Relaxed structures from a DFT study of Tc on Zn's site in ZnO (P63mc)

They can include metastable forms, forms that only their symmetry keeps from distorting, and reference structures, such as a clean host or a free molecule. Many lattices were held, and may come from another functional. Learned potentials proposed many of the starting structures, and made any amorphous part.

A supercell with the defect (70 O, 1 Tc and 69 Zn atoms, charge +1), relaxed in HSE06:
140
Lattice="0 11.2078 -5.2115 8.0885 -8.4059 -5.2115 -8.0885 -8.4059 -5.2115" pbc="T T T"
O 0.001 -9.341 -13.657
O -0.001 -3.736 -13.654
Zn 0.014 -7.463 -13.069
Zn 1.618 -4.684 -13.06
Zn -1.617 -4.67 -13.017
Zn -3.217 -1.883 -13.036
Zn 0.007 -1.864 -13.016
Zn 3.229 -1.864 -13.015
O 0.003 -13.063 -11.058
O -1.613 -10.268 -11.05
O 1.618 -10.27 -11.054
O 0.014 -7.465 -11.093
O 3.22 -7.464 -11.093
O 1.617 -4.682 -11.083
O -3.22 -1.87 -11.055
O -4.809 0.909 -11.061
O -1.605 0.925 -11.051
O 1.617 0.926 -11.051
O 4.839 0.924 -11.051
O -3.227 -7.466 -11.046
O -1.607 -4.67 -11.046
O 0.008 -1.872 -11.042
O 3.227 -1.872 -11.042
Tc -6.471 1.87 -10.705
Zn -0.048 -14.893 -10.4
Zn -1.62 -12.13 -10.425
Zn 1.618 -12.129 -10.418
Zn 0.005 -9.326 -10.435
Zn -1.599 -6.54 -10.433
Zn 1.617 -6.537 -10.422
Zn -3.223 -3.743 -10.424
Zn 0.013 -3.739 -10.42
Zn 3.222 -3.739 -10.421
Zn -4.833 -0.999 -10.404
Zn -1.602 -0.942 -10.41
Zn 1.618 -0.934 -10.401
Zn 4.837 -0.942 -10.41
Zn -3.167 1.885 -10.403
Zn 0.014 1.863 -10.411
Zn 3.22 1.863 -10.411
Zn 6.402 1.885 -10.402
O -6.472 1.871 -8.619
O 0.008 -9.333 -8.456
O 3.228 -9.333 -8.456
O -1.607 -6.535 -8.452
O 1.618 -6.536 -8.45
O 4.842 -6.536 -8.452
O -6.471 -3.732 -8.454
O -1.624 4.661 -8.451
O 4.859 4.661 -8.451
O -1.61 -12.144 -8.446
O 1.618 -12.142 -8.445
O -3.212 -9.333 -8.445
O -4.835 -6.522 -8.448
O -3.23 -3.727 -8.448
O 0.005 -3.728 -8.438
O 3.23 -3.728 -8.438
O 6.465 -3.727 -8.448
O -4.855 -0.933 -8.447
O -1.609 -0.935 -8.431
O 1.617 -0.932 -8.42
O 4.844 -0.935 -8.431
O -3.236 1.869 -8.445
O 0.005 1.861 -8.43
O 3.229 1.861 -8.43
O 6.47 1.869 -8.444
O -4.853 4.67 -8.442
O 1.618 4.664 -8.446
Zn -4.788 -10.311 -7.878
Zn -4.869 0.943 -7.858
Zn -1.592 -10.277 -7.822
Zn 1.618 -10.272 -7.819
Zn 4.828 -10.277 -7.822
Zn -3.221 -7.463 -7.827
Zn 0.005 -7.473 -7.816
Zn 3.23 -7.472 -7.816
Zn -1.614 -4.667 -7.827
Zn 1.618 -4.672 -7.818
Zn 4.849 -4.668 -7.828
Zn -4.847 -4.649 -7.825
Zn -6.471 -1.871 -7.812
Zn -3.23 -1.863 -7.813
Zn 0.007 -1.867 -7.788
Zn 3.228 -1.867 -7.788
Zn 6.464 -1.864 -7.813
Zn -1.617 0.932 -7.811
Zn 1.617 0.928 -7.783
Zn 4.851 0.932 -7.811
Zn -3.236 3.736 -7.806
Zn -0.002 3.735 -7.824
Zn 3.237 3.735 -7.824
Zn -1.636 6.523 -7.824
Zn 1.618 6.526 -7.826
O -3.244 -7.476 -5.843
O -0.002 -7.48 -5.837
O 3.238 -7.48 -5.837
O 6.481 -7.477 -5.843
O -6.469 -7.417 -5.848
O -4.855 -4.657 -5.846
O -1.625 -4.671 -5.845
O 1.618 -4.678 -5.838
O 4.861 -4.672 -5.845
O -3.24 -1.861 -5.838
O 0.012 -1.861 -5.791
O 3.224 -1.861 -5.79
O -1.627 0.939 -5.835
O 1.617 0.923 -5.787
O -3.246 3.735 -5.835
O -0.004 3.745 -5.843
O 3.239 3.745 -5.843
O -1.634 6.535 -5.844
O 1.618 6.549 -5.843
O -0.046 9.313 -5.846
Zn -4.804 -6.487 -5.187
Zn -1.612 -6.536 -5.218
Zn 1.618 -6.547 -5.214
Zn 4.847 -6.537 -5.217
Zn -0.003 -3.753 -5.224
Zn 3.239 -3.753 -5.224
Zn -3.233 -3.724 -5.213
Zn -4.859 -0.92 -5.223
Zn -1.63 -0.926 -5.218
Zn 4.866 -0.925 -5.218
Zn -3.255 1.865 -5.221
Zn -0.015 1.88 -5.222
Zn 3.25 1.88 -5.222
Zn -1.63 4.662 -5.213
Zn 1.618 4.664 -5.22
Zn -0.02 7.405 -5.191
Zn 1.618 -0.934 -5.144
O -0.007 -3.758 -3.237
O 3.242 -3.759 -3.238
O -3.242 -3.738 -3.235
O -1.64 -0.928 -3.232
O -0.018 1.884 -3.237
O 1.618 -0.934 -3.064
Zn -0.064 -1.905 -2.663
Zn 1.618 1.009 -2.666
Zn -1.632 0.943 -2.615
Zn -0.007 3.757 -2.614
